Calculated properties

Within r²SCAN on HSE06 geometries, B on Ga's site next to B on Ga's site in wurtzite GaN (P63mc) (charge +1, spin 1/2, about C1 symmetry, nucleus: Ga with 4 N at 1.94 to 2.00 Å, 3.26 Å from the atom with the most spin) is found to have a ⁶⁹Ga nuclear quadrupole coupling eQV_zz/h of 7.28 MHz and a local spin population from Voronoi analysis of -0.002 electrons.
P_O in monoclinic gallium sesquioxide (charge 0, spin 1/2, on the O site with 3 Ga at a mean 1.91 Å, about Cs symmetry, nucleus: Ga with 6 O at 1.94 to 2.08 Å, 4.51 Å from the atom with the most spin, mean of 2 alike) was studied in HSE06 (remark: this charge is never the stable one), where its ⁶⁹Ga nuclear quadrupole coupling eQV_zz/h equals 11.3 MHz, its EFG asymmetry parameter η equals 0.08, its local spin population from Voronoi analysis equals 0.003 electrons, its l = 0 projected spin population in the atom's PAW sphere equals 0.001 electrons, its net p-electron spin within the atom's projector augmented-wave sphere equals 0.002 electrons and its Nd↑ − Nd↓ in the atom's PAW sphere equals 0.001 electrons.
The (Al_Ga + F_i) complex in InGaZnO4 (indium gallium zinc oxide) (P2/m) (Ga and Zn ordered in rows, charge 0, spin 1/2, about C1 symmetry, nucleus: Ga with 5 O at 1.87 to 2.14 Å, 3.44 Å from the atom with the most spin) was studied in DD-PBE0 on HSE06 geometries, where its ⁶⁹Ga nuclear quadrupole coupling eQV_zz/h equals 6.83 MHz and its local spin population from Voronoi analysis equals -0.001 electrons.